DFT results

We ran r²SCAN-D4/SMD//B3LYP-D4 on aqueous-phase HCl attack cleaving the Ti–N linkage of the TiF₃-NH₂ cluster representing an oxidized titanium nitride surface (with 3 extra waters treated explicitly, 1 mol L⁻¹ preassembled etchant, metal first coordinates the incoming group) (remark: this method missed its lab check; the metal has fewer neighbors than in many solids, so may react far more easily than its film; the metal may hold too few waters; ωB97M-V's barriers on metals are below measured ones) and found that its Gibbs energy barrier at 25 °C (largest rise from the reactants or any minimum reached first) is 59.1 kJ/mol and its log10 of the Eyring rate per bond in s⁻¹ (25 °C, 1 mol/L of preassociated etchant) is 2.4. We ran HSE06 on r²SCAN geometries on an In atom (bonded to 5 O; to 6 O without the defect; 4.00 Å from the defect) at an O vacancy (charge +2; the missing O was bonded to 1 Ga and 2 Zn; nearest metals Zn at 2.4 Å, Zn at 2.5 Å, Ga at 3.0 Å, Zn at 3.1 Å and Ga at 3.3 Å) in amorphous In-Ga-Zn oxide (In:Ga:Zn = 1:1:2) (remark: such values missed their lab check, which had only other elements; a learned potential made the glass) and found that its quadrupole coupling C_Q of ¹¹⁵In is 184 MHz. We ran r2SCAN on the Al–vacancy complex (Al_Hf–V_O) in monoclinic HfO₂ (on O bonded to 3 Hf at 2.08 Å on average, magnetization 1 μB per cell at charge 0 and 0 μB per cell at charge -1, not the lowest-energy form at charge -1) (remark: such values missed their lab check) and found that its relaxation energy (charge 0, from the geometry of charge -1) is 1.01 eV, its Huang Rhys factor (charge 0, from the geometry of charge -1) is 32, its effective phonon energy (charge 0, along the 0/-1 configuration coordinate) is 26 meV, its relaxation energy (charge -1, from the geometry of charge 0) is 0.84 eV, its Huang Rhys factor (charge -1, from the geometry of charge 0) is 27 and its effective phonon energy (charge -1, along the 0/-1 configuration coordinate) is 23 meV. When a shorted FeCAP made of (001)-oriented Pca21 Hf₀.₅Zr₀.₅O₂ and W(110) electrodes (8 cation planes thick, ordered alloy, bcc W strained to fit the film, abrupt single-domain model, polarization counted from cubic fluorite, with V in place of all the outermost cations and 1/2 O added for each outermost cation at its top interface) is calculated with r²SCAN+rVV10 (remark: not checked against measurements; sensitive to spin), the difference between the polarities in the two interfaces' mean electron barrier (polarized up minus down) is 0.05 eV. When the reaction SiH2I2* → SiHI2* + H* on Si-terminated tetragonal MoSi2(112) precovered with 9.7 CO per nm² (1.24 nm² cell) is calculated with rev-vdW-DF2 (remark: the layer has a lower arrangement that the search missed; the surface itself rearranges; counts from the reactant's rearranged layer; the top may be too high, as its layer is in a higher form than the reactant's; may include a further rebuilding of the surface), the Si-H distance in the transition state (breaking bond) is 2.17 Å, the magnitude of the transition state's imaginary frequency (rigid slab) is 686 cm-1, the net Bader charge on the adsorbate in the transition state is -0.38 e and the zero-point correction to the forward barrier is -0.09 eV. When the reaction HCOOH* → COOH* + H* on Ru(0001) precovered with 11.8 F per nm² (1.02 nm² cell) is calculated with optB88-vdW//rev-vdW-DF2 (remark: the same calculation in rev-vdW-DF2 missed its lab check on clean surfaces' barriers; any barrier to entering the layer is left out), the energy of the transition state relative to the gas-phase reactant is 0.31 eV. When the atomic O adsorbate on the Sc-terminated ScSi (010) facet (c shortest, b longest, 1.7 O atoms per nm², ground-state site) is calculated with RPBE on rescaled rev-vdW-DF2 geometries (remark: the same calculation in rev-vdW-DF2 missed its lab check on pure metals), the adsorption energy (O taken from gaseous H2O minus H2, negative if exothermic) is -1.21 eV. When SnS-structured monolayer SiGeSeTe with Si and Se uppermost and Ge and Te lowermost (geometry optimization started from a polar phase) is calculated with PBEsol with spin-orbit coupling (remark: not checked against measurements; another form is lower than the polar one), the valence band maximum relative to the vacuum above (at 0.74 of the way from Γ to X) is -4.272 eV and the conduction band minimum relative to the vacuum above (at 0.15 of the way from X to S) is -3.781 eV. We ran rev-vdW-DF2//r²SCAN+rVV10 on the removal of one surface atom as SiCl(g) on Cl-covered 4H-SiC(112̄0) (bare starting surface, 7.5 Cl nm⁻²) (A = 1.07 nm² per surface cell) (remark: not checked against measurements; an upper bound) and found that its removal energy (at the easiest site found, with any ligands taken from the surface) is 3.58 eV. When the Al–O complex (Al_C–O_C) in diamond (C) (charge -2, spin 1/2, about C1 symmetry, nucleus: C with 3 C at 1.47 to 1.54 Å and 1 Al at 2.21 Å, 2.92 Å from the atom with the most spin) is calculated with HSE06, the isotropic ¹³C hyperfine coupling a is 29.6 MHz, the axial ¹³C hyperfine coupling b (A∥ = a + 2b) is 4.81 MHz, the net spin on the atom (in its Voronoi cell) is 0.038 electrons, the net s spin on the atom (in its PAW sphere) is 0.005 electrons and the net p spin on the atom (in its PAW sphere) is 0.024 electrons. When the solute Au on the (100) surface of Cu [Fm-3m] (unreconstructed, with the step along [011], on the vicinal (9 -1 1) surface with terraces 11.4 Å wide, one Au per 7.6 Å of step, with Au attached to the step as an adatom) is calculated with PBEsol (remark: converged only to about 0.04 eV), the change in the work function from the clean surface's is 0.04 eV. When an O atom (bonded to 1 In and 2 Ga; 3.49 Å from the defect) at interstitial H (charge +1; as a hydroxyl; nearest metals Ga at 2.5 Å, Ga at 2.5 Å, In at 2.8 Å, In at 2.8 Å and Ga at 3.2 Å) in InGaZnO₄ with an amorphous structure is calculated with LAK on r²SCAN geometries (remark: such values missed their lab check; a learned potential made the glass; includes a lasting rearrangement of the glass), the quadrupole coupling C_Q of ¹⁷O is 3.25 MHz.